Computed values

r2SCAN+rVV10 predicts that Ta(NMe2)5 adsorbed on W(110), with half a layer of O in threefold hollows (2×1) (coverage 0.88 per nm², intact) (remark: not checked against measurements) has an E_ads (negative for stable adsorption) of -1.38 eV.
LDA on rescaled PBEsol geometries predicts that the densely packed step exposing a triangular microfacet (step B) on the (111) facet of iridium (Ir) in Fm-3m (unreconstructed, one layer high, from the vicinal (553) surface with terraces 10.2 Å wide) (remark: the same calculation in r2SCAN+rVV10 missed its lab check) has a step energy per repeat unit along the edge of 681 meV and an E_step per unit length of 251.8 meV/Å.
r2SCAN on r2SCAN+rVV10 geometries predicts that a surface O atom (bonded to 3 Ti; 0.6 Å below the surface's top heavy atom; one of 6 alike) of bare TiO2 anatase (101) surface has an O Bader charge (ground state) of -1.21 e and an O Bader charge (core-hole state, incl. hole charge) of -0.77 e.
B3LYP-D4/C-PCM with no outer waters predicts that [Bi(OH)(H2O)5]2+ (solvent: water) (pentagonal pyramidal, singlet) has a distance from the most positive H to its bonded O atom of 0.972 angstrom, a zero-point energy of 350.7 kJ mol⁻¹ and a coordination number of Bi of 6.
r2SCAN+rVV10 gives the reaction Si-C + HCl → Si-Cl + H-C of one molecule with one Si-C bond in hybrid organosilica glass (SiCOH) with CH2 substituted for one in four bridging oxygens (simulation cell Si32C16O48H32) (at one 1.85 Å bond picked as typical, with the attacked Si bonded to 2 O and 2 C, and the leaving C to 2 H and 2 Si at angles of 110°, 110° and 111° to the bond) (remark: not checked against measurements; the glass is a bond-switching model) a relative energy ΔE of the reactant complex (free gas + empty glass = 0) of -0.52 eV.
r2SCAN+rVV10 gives the (001) crystal face of the monoclinic P21/c polymorph of Hf0.5Zr0.5O2 (with water at a chemical potential of -1.0 eV from a free molecule's energy at 0 K, lowest termination found) (remark: this method missed its lab check) a surface energy of 1.16 J/m².
transition-state theory with Eckart tunneling on r2SCAN-D4//ωB97X-D3(BJ) predicts that the reaction of GaF3 with SiH4 to form Ga(SiH3)F2 and HF in the gas phase (remark: not checked against measurements) has a log₁₀ of the rate coefficient in cm³ molecule⁻¹ s⁻¹ at 100 °C in the high-pressure limit of -24.6, a log₁₀ of the rate coefficient in cm³ molecule⁻¹ s⁻¹ at 200 °C in the high-pressure limit of -22.0, a log₁₀ of the rate coefficient in cm³ molecule⁻¹ s⁻¹ at 300 °C in the high-pressure limit of -20.3 and a log₁₀ of the rate coefficient in cm³ molecule⁻¹ s⁻¹ at 400 °C in the high-pressure limit of -19.0.
binary-encounter-Bethe (BEB) theory on Hartree-Fock orbitals with an ωB97M-V threshold predicts that gaseous InH(NMe2)2 (name: bis(dimethylamido)hydridoindium) (remark: not checked against measurements) has a total ionisation cross section σ_ion for 50 eV electrons of 18.7 Å², a total ionisation cross section σ_ion for 70 eV electrons of 20.0 Å², a total ionisation cross section σ_ion for 100 eV electrons of 19.7 Å², a total ionisation cross section σ_ion for 200 eV electrons of 15.9 Å², a total ionisation cross section σ_ion for 500 eV electrons of 9.49 Å² and a total ionisation cross section σ_ion for 1000 eV electrons of 5.81 Å².
TASK predicts that oxygen-vacancy–sulfur complex near the interface of an amorphous HfO2 film on amorphous In3GaZn2O8 (0.5 Å into the amorphous In3GaZn2O8 from interface 1) (remark: one site in one model; the glass itself may hold the carrier; includes a wider rearrangement of the stack; the same calculation in HSE06 missed its lab check) has a trap energy ET − EV for the +4/0 transition, with respect to the a-In3GaZn2O8 valence band of 0.42 eV.
HSE06 on r2SCAN geometries predicts that an O atom (bonded to 1 In, 2 Ga and 1 Zn at 1.94 to 2.36 Å) in a-In–Ga–Zn–O with cation ratio In:Ga:Zn = 2:2:1 (defect-free, quenched sample 4) (remark: such values missed their lab check; a learned potential made the glass) has a C_Q (e²qQ/h) of ¹⁷O of 3.64 MHz.
LAK on r2SCAN geometries predicts that a Ga atom (neighbours O at 1.82, 1.84, 1.84 and 1.88 Å; nearest metal In at 3.05 Å; 4.82 Å from the defect) at an O vacancy (charge +1; the missing O was bonded to 2 In and 2 Ga; nearest metals Ga at 1.8 Å, Ga at 1.9 Å, In at 2.6 Å, In at 2.9 Å and Ga at 3.4 Å) in amorphous In-Ga mixed oxide with a molar In-to-Ga ratio of 2:1 (remark: a learned potential made the glass; this form is never the stable one in HSE06) has a s-projected atomic spin population (PAW sphere) of 0.004 electrons, a p-orbital spin population in the atom's PAW sphere of 0.005 electrons and a spin-up minus spin-down d occupation in the atom's PAW sphere of 0.001 electrons.
optB88-vdW//rev-vdW-DF2 predicts that Ru(dmbd)(CO)3 adsorbed on Al-terminated RuAl(100) precovered with 14.9 Al per nm² (1.61 nm² cell, dmbd: 2,3-dimethylbutadiene) (remark: the same calculation in rev-vdW-DF2 missed its lab check on clean surfaces; an adsorbed state may be short-lived; the layer is metastable) has an adsorption energy (negative values indicate binding) of -1.14 eV and a change in adsorption energy relative to the clean surface (positive = weaker binding) of 0.31 eV.
r2SCAN-D4/SMD//B3LYP-D4 with no outer waters gives the aqueous conversion of [MoO2(H3SiO4)(OH)(H2O)2] (distorted octahedral, singlet, ligand bound by 1 O, protonated at O ×3) to [MoO2(H3SiO4)(OH)] (tetrahedral, singlet, ligand bound by 1 O, protonated at O ×3) (balanced by liquid water; ligand, in any protonation state: silicate) (remark: not checked against measurements) a change in standard Gibbs free energy at 25 °C of -3.7 kJ mol⁻¹.
RPBE-D3//r2SCAN+rVV10 predicts that α-cristobalite SiO2(101) (4.9 single silanols per nm²) with adsorbed OCH3 (coverage 0.61 per nm², intact) (remark: the same calculation in r2SCAN+rVV10 missed its lab check) has an E_ads (negative for stable adsorption) of -0.46 eV.
DD-r2SCAN predicts that N on O's site next to Ti on Hf's site in monoclinic HfO2 in P21/c (in its lowest form at each charge) (remark: not checked against measurements) has a ΔV_rel (q = -1, EF = EV) of -1.8 Å^3, a ΔV_rel (q = -1, EF = EC) of -3.1 Å^3, a linear strain dependence of the formation energy under in-plane biaxial tension on (001), defect charge -1, Fermi level pinned at the valence band edge of 72 meV/% and a strain sensitivity of the charged-state formation energy at the VBM, q = -1, uniaxial tensile stress along [100], signed per unit tensile strain of -25 meV/%.
r2SCAN+rVV10 predicts that H2 adsorbed on hydroxylated monoclinic ZrO2(-111), with 4.5 bridging OH per nm², carrying the product of O-H* + RuO4 → O-RuO3(OH)* (1.33 nm² cell) has a shortest hydrogen–zirconium distance, from the molecule to the surface of 2.82 angstrom and a net QTAIM (Bader) charge of the adsorbed species of 0.00 e.